compound & space group & case & method & remark & result \\
\hline
4H-SiC & P63mc & vacancy on the Si sublattice paired with an interstitial H atom, 4H polytype, charge -3, Cs symmetry, local vibrational mode: the highest of 3 found about its light atoms, mainly a stretch of C-H & r²SCAN & further local modes may be missing & fractional contribution of the defect's hydrogen atom to the kinetic energy of the mode 0.93; fractional contribution to the mode kinetic energy from a C neighbour 1.10 Å away from the H of the defect 0.07; angle between the c axis and the displacement of the defect H atom 71 deg \\
alpha-Al2O3 & R-3c & C substituting for Al paired with Zr substituting for Al, charge +2, C3 symmetry, local vibrational mode: the 2nd highest of 2, mostly of atoms other than the defect's C & r²SCAN & - & kinetic energy distribution (KED) fraction for the most strongly contributing of 3 O atoms located 1.30 Å from the defect C 0.33; fraction of the mode's kinetic energy on an O atom 1.30 Å from the defect's C (2nd largest fraction among 3 such atoms) 0.33; mode kinetic energy fraction on O at 1.30 Å from the defect C atom (3rd highest value among 3 such neighbors) 0.33 \\
B4 ZnO & - & Li substituting for Zn paired with an interstitial H atom, charge 0, C3v symmetry, local vibrational mode: the highest of 5, mainly a stretch of O-H & r²SCAN & - & fractional contribution of the defect's hydrogen atom to the kinetic energy of the mode 0.94; fraction of the mode's kinetic energy on one O atom 0.97 Å from the defect H atom 0.06; angle between the c axis and the displacement of the defect H atom 0 deg \\
ZnGaInO4 & P2/m & N substituting for O paired with Si substituting for Ga, Ga and Zn ordered in rows, charge 0, C1 symmetry, local vibrational mode: the 2nd highest of 4, mainly a stretch of O-Si & r²SCAN & - & fraction of the mode's kinetic energy on one O atom 1.66 Å from the defect Si atom 0.54; fractional contribution of the defect's silicon atom to the kinetic energy of the mode 0.34; fractional contribution of the defect's nitrogen atom to the kinetic energy of the mode 0.04 \\
α-quartz SiO2 & P3221 & C substituting for Si paired with an interstitial Li atom, charge +1, C2 symmetry, local vibrational mode: the 2nd highest of 3, in a phonon gap & r²SCAN & - & fractional contribution to the mode's kinetic energy from the larger contributor of 2 oxygen atoms 1.43 Å from the defect's carbon 0.21; fractional contribution to the mode's kinetic energy from the larger contributor of 2 oxygen atoms 1.36 Å from the defect's carbon 0.17; fractional contribution to the mode's kinetic energy from the smaller contributor of 2 oxygen atoms 1.43 Å from the defect's carbon 0.15; fractional contribution of the defect's carbon atom to the kinetic energy of the mode 0.13; fractional contribution to the mode's kinetic energy from the smaller contributor of 2 oxygen atoms 1.36 Å from the defect's carbon 0.12 \\
wurtzite GaN & P63mc & N-on-Ga antisite, charge 0, C3v symmetry, local vibrational mode: the 3rd highest of 4 found about its light atoms, 2-fold degenerate, in a phonon gap & r²SCAN & the structure may be metastable in r2SCAN; further local modes may be missing; may depend on the cell's size and k-points & fractional contribution of the defect's nitrogen atom to the kinetic energy of the mode 0.28; share of the mode's kinetic energy (on an N 1.55 Å from the defect's N, the highest in share of 3 such) 0.26; share of the mode's kinetic energy (on an N 1.55 Å from the defect's N, the 2nd highest in share of 3 such) 0.20; share of the mode's kinetic energy (on an N 1.55 Å from the defect's N, the 3rd highest in share of 3 such) 0.17 \\
bixbyite In2O3 & - & N substituting for O paired with Si substituting for In, charge 0, C1 symmetry, local vibrational mode: the 5th highest of 7 found about its light atoms & r²SCAN & the structure may be metastable in r2SCAN & fractional contribution to the mode's kinetic energy from the larger contributor of 2 oxygen atoms 1.72 Å from the defect's silicon 0.23; fractional contribution to the mode's kinetic energy from the smaller contributor of 2 oxygen atoms 1.72 Å from the defect's silicon 0.21; fractional contribution of the defect's silicon atom to the kinetic energy of the mode 0.19; fractional contribution of a nearby oxygen atom to the kinetic energy of the mode (greater of 2 such contributions) 0.04; fraction of the mode's kinetic energy on a nearby O atom (smaller contribution of 2 such atoms) 0.03; fractional contribution of the defect's nitrogen atom to the kinetic energy of the mode 0.02 \\
ordered Hf0.5Zr0.5O2 & Pc & Y substituting for Zr paired with an interstitial H atom, polar orthorhombic phase, Hf and Zr in alternate (001) planes, charge 0, C1 symmetry, local vibrational mode: the 3rd highest of 3, a bend or wag of H across its bond to O & r²SCAN & may lie within the host's longitudinal optical band & fractional contribution of the defect's hydrogen atom to the kinetic energy of the mode 0.84; fraction of the mode's kinetic energy on one O atom 0.97 Å from the defect H atom 0.05 \\
beta-Si3N4 & - & P substituting for Si paired with Ti substituting for Si, charge 0, C1 symmetry, local vibrational mode: the only one, mainly a stretch of N-P & r²SCAN & may lie within the host's longitudinal optical band & fraction of the mode's kinetic energy on one N atom 1.58 Å from the defect P atom 0.68; fractional contribution of the defect's phosphorus atom to the kinetic energy of the mode 0.14 \\
rutile SnO2 & P42/mnm & vacancy on the Sn sublattice paired with an interstitial H atom, charge -3, C1 but nearly Cs symmetry, local vibrational mode: the 3rd highest of 3 found about its light atoms, mostly of atoms other than the defect's H, in a phonon gap & r²SCAN & further local modes may be missing & fraction of the mode's kinetic energy on one O atom 0.98 Å from the defect H atom 0.35; mode KE fraction on one nearby O 0.32; mode KE fraction on one nearby Sn 0.07; fractional contribution of the defect's hydrogen atom to the kinetic energy of the mode 0.02 \\
monoclinic ZrO2 & P21/c & C on O's site next to Mg on Zr's site, charge +2, at a 3-fold site of O, C1 symmetry, local vibrational mode: the 3rd highest of 3 & r²SCAN & may lie within the host's longitudinal optical band & fraction of the mode's kinetic energy on one O atom 1.34 Å from the defect C atom 0.42; fraction of the mode's kinetic energy on one O atom 1.30 Å from the defect C atom 0.35; fractional contribution of the defect's carbon atom to the kinetic energy of the mode 0.20 \\
monoclinic HfO2 & P21/c & interstitial C, charge +2, C1 symmetry, local vibrational mode: the highest of 3 & r²SCAN & - & fractional contribution of the defect's carbon atom to the kinetic energy of the mode 0.64; fraction of the mode's kinetic energy on one O atom 1.31 Å from the defect C atom 0.28; fraction of the mode's kinetic energy on one O atom 1.33 Å from the defect C atom 0.08 \\